DFT results

| Compound | Symmetry | Method | Remark | Result |
|---|---|---|---|---|
| hexagonal NdPrCl6 | P-6 | r2SCAN+rVV10 | - | energy separation ΔE to the next valence band 0.00 eV |
| tetragonal AlPd2La5 | I4/mcm | r2SCAN meta-GGA | - | C11 66.6 GPa; C12 44.1 GPa; C13 35.5 GPa; C33 60.0 GPa; C44 12.4 GPa; C66 17.8 GPa |
| triclinic C15H10BrClO | P-1 | r2SCAN+rVV10 | - | hole effective mass at 16° from [110] 4.3 m_e; effective mass of holes at 23° to the bc-plane normal 12 m_e; effective mass of holes at 5° to the c-axis 20 m_e |
| trigonal TaBiSrO6 | P-31c | r2SCAN meta-GGA | - | shortest Ta–O distance 2.00 Å; shortest Bi–O distance 2.10 Å; shortest Sr–O distance 2.57 Å |
| tetragonal Nb2BaLiO6F | I-4m2 | r2SCAN meta-GGA | - | conduction-band density-of-states effective mass 1.8 m_e; effective density of states in the conduction band at 300 K 6e+19 cm⁻³; energy separation between the two lowest conduction bands 0.01 eV; valence-band hole effective mass 1.6 m_e; hole DOS effective mass 3.7 m_e; valence-band effective DOS at 300 K 1.8e+20 cm⁻³ |
| orthorhombic Pt10LaSr | Pmmm | r2SCAN meta-GGA | - | average Bader volume of Sr 17.0 Å3; average Bader volume of La 19.9 Å3; average Bader volume of Pt 18.7 Å3 |
| rhombohedral CeMo3B4O12 | R32 | r2SCAN+U | - | formation energy from the elements -2.61 eV per atom |
| Ca2NiO4 | I4/mmm | r2SCAN+U | - | plasma frequency 2.29 eV; root-mean-square Fermi velocity 2.11 ×10⁵ m/s; bulk resistivity × electron mean free path 25.5 ×10⁻¹⁶ Ω m²; ħω_p,min 1.73 eV; ħω_p (max) 2.52 eV; ρλ along the most favorable axis 25.1 ×10⁻¹⁶ Ω m² |
| orthorhombic AlZn2AuSr | Imm2 | r2SCAN meta-GGA | metallic, and in good metals electrons carry most of the heat | ratio of bulk to shear moduli (K/G) 2.57; vl 3.80 km s⁻¹; shear-wave speed cs 1.92 km s⁻¹; mean acoustic wave velocity 2.16 km s⁻¹; T_Debye 233 K; amorphous limit of the lattice thermal conductivity 0.56 W m⁻¹ K⁻¹ |
| KYTi2O6 | C2/c | r2SCAN meta-GGA | - | distance to the convex hull 20 meV atom⁻¹; cohesive energy (E_coh) 6.44 eV per atom; density 3.49 g/cc |
| perovskite TiLaO2N | Imma | r2SCAN meta-GGA | - | shortest Ti–O distance 1.98 Å; shortest Ti–N distance 2.02 Å; shortest La–N distance 2.44 Å |
| monoclinic Ti2ScSe4 | C2/m | r2SCAN meta-GGA | - | bulk modulus 67 GPa |
| monoclinic BaCs5Br6 | C2/m | r2SCAN+rVV10 | - | Vzz(Ba) 0.75 ×10²¹ V/m²; EFG asymmetry parameter η at the Ba site 0.27; magnitude of the Ba quadrupole coupling constant 4.31 MHz; highest zero-field quadrupole resonance frequency of the Ba nuclei 2.18 MHz |
| tetragonal VTlCs2Se4 | I-42m | r2SCAN+rVV10 | - | energy separation ΔE to the next valence band 0.08 eV |
| monoclinic Hf2LiK3S6 | C2/m | r2SCAN meta-GGA | - | effective mass of holes in the a direction 0.71 m_e; hole effective mass along b 0.75 m_e; hole effective mass perpendicular to the ab plane 5.7 m_e |
| monoclinic In2LaSr | P2_1/m | r2SCAN meta-GGA | - | plasma frequency 2.01 eV; root-mean-square Fermi velocity 3.31 ×10⁵ m/s; bulk resistivity × electron mean free path 43.3 ×10⁻¹⁶ Ω m²; ħω_p,min 1.13 eV; ħω_p (max) 2.60 eV; ρλ along the most favorable axis 29.6 ×10⁻¹⁶ Ω m² |